Computed values

Compound & Space group & Case & Functional & Remark & Result \\
\hline
NH overlayer on W(110) & - & 1.14 nm² of surface per periodic cell & RPBE//rev-vdW-DF2 & the surface itself rearranges; a forced packing, past saturation & mean formation energy per adsorbate at 14.9 per nm², against NH3(g) and H2(g) -0.47 eV; mean formation energy per adsorbate at 15.8 per nm², against NH3(g) and H2(g) -0.28 eV \\
Si(111), with one H on each top Si atom & - & etch step (*Si)3SiH + CF2(g) → (*Si)2SiH-CF2-*Si (CF2 inserting into the Si-Si back bond), 1.15 nm² cell & r²SCAN+rVV10 & this method missed its lab check on barriers & reaction barrier with respect to the adsorbed reactant 0.44 eV; energy of the TS referenced to the separated reactants 0.32 eV; reverse barrier 1.56 eV; overall barrier height, max(Ej − Ei) for state j after state i 0.44 eV \\
Hf_Ta in a-TaN & - & site average & r²SCAN & not checked against measurements; a learned potential made the glass; some hops don't start from their lowest state; sites were chosen for an easy hop of the host's atom & impurity–vacancy binding energy with a neighboring V_Ta (positive values mean attraction) 0.34 eV; barrier to jump into a neighbouring Ta vacancy 1.05 eV; ΔQ relative to Ta self-diffusion (ΔEm − Eb, vacancy mechanism, Eb > 0 for attraction) -0.87 eV \\
isolated Cu atom adsorbed on Ru(0001) covered by two pseudomorphic Re overlayers & - & - & transition-state theory on r²SCAN+rVV10 & not checked against measurements; the added element's arrangement is assumed; only a scale, as the barrier is under 3 kT & hopping rate per path in the easiest direction at 400 °C 1.5e+11 s⁻¹ \\
[Ta(C2H3O2)(OH)4(H2O)]⁰(aq) & - & octahedral, singlet, ligand bound by 1 carboxyl O; ligand, in any protonation state: acetate & B3LYP-D4/C-PCM with no outer waters & - & O–H bond length for the most positively charged H 0.971 Å; vibrational ZPE 331.9 kJ mol⁻¹; coordination number of Ta 6 \\
a-SiO2 with a surface OH coverage of 4.1 per nm² & - & tetrakis(tert-butoxo)hafnium adsorbed on a full inhibitor layer of bis(dimethylamino)dimethylsilane (bound by SiMe2(NMe2)2 + H* → SiC4H12N* + C2H7N; 2.1 per nm²), less one molecule per cell,, cell footprint 1.45 nm² & HSE06-D3(BJ)//r²SCAN+rVV10 & not checked against measurements; crowded by its periodic images; one patch of a glass that a learned potential made; the reference layer relaxed to a lower form; the slab has a lower form & molecular adsorption energy (negative if bound) -1.12 eV \\
perovskite polymorph of SrTiO3 & - & space group R3c, zero stress, pseudocubic axes with a ≤ b ≤ c & PBEsol & the same calculation in r2SCAN+rVV10 missed its lab check; functionals disagree on whether it's polar; the soft mode is very sensitive to the pseudopotentials; the cell is polar, so this may be a frozen ferroelectric's response; its symmetry isn't settled; omits the quantum motion that keeps real SrTiO3 non-polar & soft TO mode frequency for E ∥ a 23 cm-1; soft-mode wavenumber along b 23 cm-1; soft-mode frequency (E ∥ c) 23 cm-1; fraction of the a-axis ionic permittivity due to the soft mode 0.11; soft-mode fraction of the ionic dielectric constant along b 0.11; soft-mode dielectric strength normalised to the sum over all polar phonons (E ∥ c) 0.44 \\
aqueous Si(OSiH3)2(NH2)-OSiH3 + HF reaction (Si–O cleavage, silicon oxynitride cluster model) & - & 1 M etchant, 3 more waters treated explicitly, associative channel & ωB97M-V/C-PCM//B3LYP-D4 & this method missed its lab check; probably overstates the barrier, as another protonated group would leave first & largest free energy barrier at 25 °C measured from the reactants or any preceding minimum 39.4 kJ mol⁻¹; decadic logarithm of the Eyring–Polanyi rate per bond in s⁻¹ at 25 °C with etchant at 1 mol dm⁻³ 5.9 \\
zinc blende BN & - & O interstitial defect (O_i), net charge: +1, unpaired electrons: 1, free-carrier scattering omitted & r²SCAN + T-matrix and Boltzmann transport & this method missed its lab check on dopants that give free carriers; the defect's scattering is probably a little low; leaves out scattering by the defect's spin or reorientation & threshold defect concentration (10% decrease in lattice thermal conductivity κ_lat, 300 K) 7.4e+18 per cm³; threshold defect concentration (50% decrease in lattice thermal conductivity κ_lat, 300 K) 1.3e+20 per cm³ \\
bare Cu(111) & - & trichloro(cyclopentadienyl)hafnium adsorbed on a full inhibitor layer of aniline (bound by aniline → C6H6N* + ½ H2; 5.4 per nm²), less one molecule per cell,, 1.48 nm² cell & transition-state theory on optB88-vdW//r²SCAN+rVV10 & not checked against measurements; with estimated vibrations & log10 of the molecular desorption rate constant in s⁻¹ at 150 °C 10.4; log10 of the molecular desorption rate constant in s⁻¹ at 250 °C 11.9; log10 of the molecular desorption rate constant in s⁻¹ at 350 °C 12.8 \\
Si2Cl6(ads) on Mo5Si3(110) with Si termination & - & - & rev-vdW-DF2 & - & ΔE_ZPE upon adsorption 0.02 eV; q_ads (Bader) -0.07 e; work function change upon adsorption at one adsorbate per 1.01 nm² -0.10 eV; largest harmonic frequency of the adsorbed species 590 cm-1 \\
hydroxylated wurtzite ZnO(10-10), with 3.0 terminal OH, 3.0 bridging OH and 3.0 H2O per nm² & - & reaction O-H* + TiCl4 → O-TiCl3* + HCl (first ligand exchange), cell cross-section 1.34 nm² parallel to the surface & r²SCAN+rVV10 & other bonds change too & r(Ti-O), bond formed, in the product geometry 1.71 Å \\
tetragonal PbTiO3 & - & Al-for-Ti substitution (AlTi) & r²SCAN with HSE06 band edges & a further charge may be stable; this method missed its lab check & only stable charge state -1 e \\
rutile TiO2 supercell (8 formula units) with 1 Ge substituting for Ti & - & commensurately strained (110) film on MoO2, single Cm domain at 0 K, indexed on the ideal rutile cell with a ≤ b, fixed-strain boundary conditions & PBEsol & the same calculation in r2SCAN+rVV10 missed its lab check; for one orientation of the dopants; the cell is polar, so this may be a frozen ferroelectric's response; undoped rutile TiO2 comes out much too soft & average static dielectric constant 63.6; out-of-plane static dielectric constant 71.2; static dielectric constant ε0 in the a direction 55.1; static εr along b 55.1; static relative permittivity along the c axis 80.4 \\
ZnInGaO4 & #160 & W-for-Zn substitution (WZn), ordered cell, defect charge +4, defect density 1e20 cm⁻³, scattering by free carriers not included & PBEsol (partly with r²SCAN force constants) + T-matrix and Boltzmann transport & the same calculation in r2SCAN missed its lab check on dopants that give free carriers; the real, disordered material conducts heat much less well & mean inverse phonon lifetime at 0.5 THz from the defect mass difference alone 0.020 ns⁻¹; mean inverse phonon lifetime at 1 THz from the defect mass difference alone 0.42 ns⁻¹; mean inverse phonon lifetime at 1.5 THz from the defect mass difference alone 3.8 ns⁻¹; mean inverse phonon lifetime at 2 THz from the defect mass difference alone 59 ns⁻¹; mean inverse phonon lifetime at 3 THz from the defect mass difference alone 54 ns⁻¹; mean inverse phonon lifetime at 4 THz from the defect mass difference alone 35 ns⁻¹ \\
a free-standing (100) film of 8 cation layers cut from anatase (I41/amd) TiO2 & - & at -2% biaxial strain, bare & r²SCAN+rVV10 & the same calculation in HSE06 missed its lab check; the k-mesh can miss a band edge & ionization energy (IE) from the bulk VBM to the mean vacuum level of the two faces 7.38 eV \\
amorphous indium gallium zinc oxide with an atomic ratio of In:Ga:Zn = 1:1:2 & - & Zn atom (neighbours O at 1.91, 1.93 and 1.98 Å; H at 1.80 Å; nearest metal Zn at 2.67 Å; 1.8 Å from the defect) at interstitial H (charge 0; as H on metal; nearest metals Zn at 1.8 Å, Zn at 1.8 Å, Ga at 2.5 Å, Zn at 2.9 Å and Zn at 3.0 Å) & LAK on r²SCAN geometries & a learned potential made the glass; the structure isn't a minimum in HSE06; this form is never the stable one in HSE06 & s-projected atomic spin population (PAW sphere) -0.009 electrons; p contribution to the atom's net spin in its projector augmented-wave (PAW) sphere 0.014 electrons; d-orbital spin population in the atom's PAW sphere 0.053 electrons \\
a-Ta2O5 with a surface OH coverage of 4.7 per nm² & - & reaction AcOH → OAc* + H* (by O-H scission; AcOH = acetic acid), 1.27 nm² periodic slab, gas held at 10 Pa & transition-state theory on rev-vdW-DF2//r²SCAN+rVV10 & this method missed its lab check on sticking probabilities; one patch of a glass that a learned potential made; the slab has a lower form; with estimated vibrations & log10 of the rate constant from the adsorbed state in s⁻¹ at 250 °C 9.5 \\
gas-phase dissociation GaMe2(OSiMe3)⁺ → GaMe(OSiMe3) + CH3⁺ & - & - & ωB97M-V//ωB97X-D3(BJ) & not checked against measurements & dissociation energy (T = 0 K) 4.23 eV \\
Ti-doped Ir Σ5 (210)[001] symmetric tilt grain boundary (fcc) & - & Ir-site substitution, d = 3.7 Å from the GB plane, GB area per solute 0.83 nm² & r²SCAN & this method missed its lab check & solute segregation energy, referenced to a substitutional site in bulk Ir (negative values favour segregation) 0.09 eV \\
dissociation of an isolated MoCl3 molecule into MoCl2 and Cl⁻ upon capture of a free electron & - & - & CCSD(T)//ωB97X-D3(BJ) & not checked against measurements & 0 K thermochemical limit for the reaction 0.41 eV \\
the aqueous cleavage of the Ge-F bond of Ge(OH)3-F by HCl & - & 3 further explicit waters, etchant at 1 mol/L, its parts already together, associative path & ωB97M-V/SMD//B3LYP-D4 & this method missed its lab check; the change with temperature is unreliable & largest free energy barrier at 80 °C measured from the reactants or any preceding minimum 38.9 kJ mol⁻¹; log10 of the per-bond transition state theory rate in s⁻¹ at 80 °C with 1 M preformed etchant complex 7.1 \\
gas-phase dissociation GeMe3(NHMe) → GeMe2(NHMe) + CH3 & - & - & ωB97M-V//ωB97X-D3(BJ) & not checked against measurements & bond strength (BDE, 0 K) 3.31 eV \\
gadolinium replacing hafnium paired with a vacancy of oxygen at the 180-degree domain wall on (010) in polar orthorhombic (Pca21) HfO2 & - & Pbca-type DW (tetragonal-mode reversal, no polar-layer shift), charge state +1, complex at (0, 0, 0) and (0.25, -0.25, 0.25) of the nonpolar parent, 3-coordinate O site, 53 Å² of DW per complex, DW migration with O crossing the cation plane & PBEsol on r²SCAN+rVV10 geometries & not checked against measurements; uncorrected for its images' field, which can attract the wall & energy barrier for the domain wall to step through the defect in the easier direction 0.866 eV; energy barrier for the DW to step through the point defect, hard direction of motion 0.988 eV; overall energy barrier for the domain wall to pass the defect, easier direction 0.947 eV; overall activation energy for the domain wall to cross the defect, harder direction 0.988 eV \\
zinc blende SiC & - & Ta-for-C substitution (TaC), 1×10²⁰ cm⁻³ defects in the +1 charge state, Ta displaced from the lattice site on relaxation, without phonon–carrier scattering & HSE06 (partly with r²SCAN force constants) + T-matrix and Boltzmann transport & the same calculation in r2SCAN missed its lab check on dopants that give free carriers; may not be converged in the phonon mesh; from a small supercell, whose images affect the defect strongly & lattice thermal conductivity at 300 K with defect scattering from the mass difference only 172 W m⁻¹ K⁻¹ \\
H interstitial in amorphous In-Ga-Zn-O (In:Ga:Zn = 3:2:1) & - & mean over 9 sites with 2 In around the site, Fermi level at the conduction band minimum, against ½H2 & HSE06 & a learned potential made the glass; not checked against measurements & formation energy E_form at net charge -1, using only hydride-type structures at net charge -1 1.31 eV \\
initially clean bixbyite In2O3(111) with 3.4 O atoms per nm² each replaced by 2 Cl & - & removal of one surface atom as InCl3(g), simulation cell with a 1.78 nm² cross-section parallel to the surface & rev-vdW-DF2//r²SCAN+rVV10 & not checked against measurements; a rebuilt layer, which a real surface needn't reach; an upper bound & ΔE_rem (minimum over sites found, any ligands supplied by the surface) 4.03 eV \\
monoclinic HfO2 & P21/c & N on O's site, on the O site with 3 Hf neighbours at a mean 2.08 Å, net spin 1 μB at charge +4 and 0 μB at charge +3, in a metastable form at charge +3 & HSE06 & it has rearranged away from the named sites; one charge is never the lowest (negative U); such values missed their lab check & emission linewidth at 0 K for electron capture by the +4 charge state 0.51 eV \\
β-Si3N4(0001) with 6.0 NH2 and 6.0 NH per nm² & - & C atom (in C3H9AlNO; bonded to 3 H and C; one of 2 alike) of the adsorbed product of the step N-AlMe(OiPr)* + NH3 → N-Al(NH2)(OiPr)* + CH4 (earlier: AlMe2(OiPr) monomer binds at N-H and loses Me as CH4), coverage 0.67 per nm² & r²SCAN+rVV10 & the product may have lower forms & C–H bond length 1.09 Å; bond length d(C-C) 1.53 Å; Δz above the uppermost heavy atom of the adsorbate-free surface 2.2 Å \\
1L-BN on polar 1L-In2Te3 (α-In2Se3 type) & - & √3×√3 on 1×1 cells, rotated by 30°, the polar layer strained to fit, the polar layer's dipole towards BN, which lies on its fourfold side & rev-vdW-DF2 with spin-orbit coupling & not checked against measurements & valence-band offset ΔEv (BN minus polar layer) -1.536 eV; energy of the highest BN valence state with respect to the vacuum underneath the polar layer -6.998 eV \\
wurtzite GaN & P63mc & Sn on Ga's site next to a vacancy of Ga, charge -1, spin 1/2, about C1 symmetry, nucleus: N with 4 Ga at 1.94 to 1.96 Å, 2.97 Å from the atom with the most spin, the lower in isotropic coupling's size of 2 such & PBEsol on HSE06 geometries & - & ¹⁴N isotropic hyperfine coupling constant 3.88 MHz; ¹⁴N dipolar HFCC A_dip (A∥ = A_iso + 2A_dip) 1.98 MHz; ¹⁴N quadrupole coupling constant e²qQ/h 0.08 MHz; Voronoi spin population of the atom 0.037 electrons \\
TiN & Fm-3m & Co on Ti's site & optB86b-vdW on r²SCAN geometries & not checked against measurements & E_sol(Co), μ_Co = E_bulk(Co), μ_Ti = E_bulk(Ti) 4.27 eV \\